First-principles data

Task: estimate the HSE06 hybrid DFT result for silicon at the boron position in h-BN (spin-polarized, total moment 0 μB at charge state +1 and 1 μB at charge state 0) (remark: from an extrapolated curve; such values missed their lab check).
Answer: reorganisation energy λ for q = 0, starting at the q = +1 equilibrium geometry 2.26 eV

Task: estimate the harmonic transition-state theory on optB88-vdW//rev-vdW-DF2 result for the reaction MoH2(EtCp)2* → MoH(EtCp)2* + H* on Mo(110) precovered with 9.1 O per nm² (lateral cell area: 1.75 nm²) (remark: the same calculation in rev-vdW-DF2 missed its lab check on clean surfaces' barriers; may be too fast, as any rise to the separated fragments isn't counted).
Answer: log10 of the reactive uptake coefficient at 300 °C, excluding site blocking by the layer 0.0

Q: What does DFT (PBEsol) give for the band of the bend of OH bonded to Si (the higher in wavenumber of 2 such; one mode per cell) at the reacting site after the step O-H* + SiMe3(NMe2) → O-SiMe3* + HNMe2 on 4H-SiC(0001) surface with each topmost Si atom terminated by one OH group (A_cell = 1.0 nm²) (remark: not checked against measurements; an idealized termination; the product may have lower forms; rough, from few k-points)?
A: The infrared intensity per cell, sum of the two in-plane polarizations is 140 km/mol.

Task: estimate the r²SCAN+rVV10 result for the etch step *Al + *NH2 + HF(g) → *Al-F + NH3(g) (HF turning NH2 into NH3; once the site has reacted with 1 HF) on AlN(10-10) surface passivated with one fluorine atom on every top-layer aluminum and one hydrogen atom on every top-layer nitrogen (0.93 nm² slab model) (remark: the saddle covers only a later part of the step).
Answer: ΔZPE‡ (relative to the adsorbed state) -0.06 eV and ZPE(TS) − ZPE(separated reactants) 0.02 eV

Task: estimate the PBEsol on HSE06 geometries result for interstitial H (charge +1; 0.5 Å into the amorphous SiO2 from the interface; nearest its centre are H at 0.0 Å, O at 1.0 Å and O at 2.2 Å) in a stack of monoclinic HfO2(001) on amorphous SiO2 (remark: atoms' shifts narrowly missed their lab check; one small model of the interface).
Answer: initial-state O 1s BE with the defect minus that without it, for one atom 3.4 Å from the defect center 0.34 eV and initial-state Hf 4f BE with the defect minus that without it, for one atom 3.4 Å from the defect center 0.33 eV

Q: What does TASK give for an O vacancy near the interface of amorphous Al2O3 on β-Ga2O3(-201) (1.4 Å into the amorphous Al2O3 from interface 1) (remark: one site in one model; a metastable level in HSE06; the same calculation in HSE06 missed its lab check)?
A: The thermodynamic transition level ε(+1/0) relative to the β-Ga2O3 VBM is 2.89 eV.

Task: estimate the rev-vdW-DF2 result for H2O* → OH* + H* on Ru(0001) precovered with 1.3 dmpd nm⁻² (1.59 nm² cell, dmpd: 2,4-dimethylpentadienyl) (remark: this method missed its lab check on clean surfaces' barriers; any barrier to entering the layer is left out).
Answer: ETS relative to the gas-phase reactant 0.12 eV

Task: estimate the G0W0@ωB97X-D3(BJ)//ωB97X-D3(BJ) result for gaseous ZrCl3(Me-amd) (name: trichloro(N,N'-dimethylacetamidinato)zirconium) (remark: not checked against measurements).
Answer: binding energy of occupied level 7 counted down from the HOMO, degenerate levels counted once 12.3 eV, binding energy of occupied level 8 counted down from the HOMO, degenerate levels counted once 12.7 eV, binding energy of occupied level 9 counted down from the HOMO, degenerate levels counted once 12.7 eV, binding energy of occupied level 10 counted down from the HOMO, degenerate levels counted once 12.9 eV, binding energy of occupied level 11 counted down from the HOMO, degenerate levels counted once 14.4 eV and binding energy of occupied level 12 counted down from the HOMO, degenerate levels counted once 14.8 eV

Q: What does ωB97M-V/SMD//B3LYP-D4 with no outer waters give for [Hf(C6H4O2)2(H2O)3](aq) (distorted pentagonal bipyramidal, singlet, ligand bound by 4 phenolic O; ligand, in any protonation state: catecholate)?
A: The q_IAO(Hf) is 1.74 e, the mean intrinsic atomic orbital charge per catecholate ligand is -1.18 e, the average IAO charge per water ligand is 0.21 e and the most positive H atomic charge (IAO) is 0.447 e.

Q: What does rev-vdW-DF2 give for SiH3CH3 adsorbed on a silicon-terminated TaSi2(10-12) slab precovered with 17.7 tantalum atoms per nm² (lateral cell area: 1.53 nm²) (remark: it may split as it lands; the layer has a lower arrangement that the search missed)?
A: The minimum bond length from adsorbed-species silicon to surface tantalum is 2.60 angstrom, the minimum bond length from adsorbed-species hydrogen to surface tantalum is 1.89 angstrom, the d(C–H) in the adsorbate is 1.10 angstrom, the d(C–Si) in the adsorbate is 1.88 angstrom and the length of the longest Si-H bond within the adsorbed species is 1.75 angstrom.

Task: estimate the r2SCAN meta-GGA result for an O atom (bonded to 1 Ga and 2 Zn; 3.48 Å from the defect) at an O vacancy with one H 4.0 Å away (charge -1; as H on metal; the missing O was bonded to 2 Ga and 2 Zn; the metals nearest to the vacant site are Ga at 1.3 Å, Zn at 1.8 Å, Zn at 2.1 Å, Zn at 3.2 Å and Zn at 3.4 Å) in amorphous gallium-zinc oxide (1:1 Ga:Zn) (remark: not checked against measurements; a learned potential made the glass; metals trap two of the electrons; without the cell's charged background, about 0.2 eV higher per unit of positive charge; with the core hole its sign may differ).
Answer: initial-state O 1s core-level binding energy shift relative to the O average in the defect-free film -0.68 eV and change in the atom's initial-state O 1s binding energy on introducing the defect -0.17 eV

Task: estimate the r2SCAN meta-GGA result for N on O's site near the interface of SiO2 on Si(001) (0.5 Å into the amorphous SiO2 from interface 2, at a site bonded to 2 Si, Fermi level at the VBM of Si, against N2 molecules and O2 molecules) (remark: one site in one model; not checked against measurements).
Answer: defect formation energy E_f for q = 0 4.27 eV and defect formation energy E_f for q = -1 4.29 eV